Simulation summary

According to r2SCAN+D4, Cd3 I2 (C2/m) has a B_0 of 20 GPa.

According to r2SCAN+U, Mo2 O23 P4 Si4 (P-1) has a B_0 of 32 GPa.